DFT results

We ran r2SCAN+rVV10 on one CH4 molecule in amorphous GeS2 (at one cell's bottleneck, centred 2.38 Å from the nearest atom of the undisturbed glass, closest contact H to S 2.37 Å) (remark: not checked against measurements; a learned potential made the glass; the top is approximate, as no saddle converged) and found that its permeation energy barrier ΔE_perm (top of the easiest pathway through the glass, with the free gas as zero) is 0.85 eV, its diffusion barrier (highest point on the lowest-barrier path through the glass, relative to the lowest-energy site) is 1.08 eV and its ZPE correction to the permeation barrier is 0.09 eV.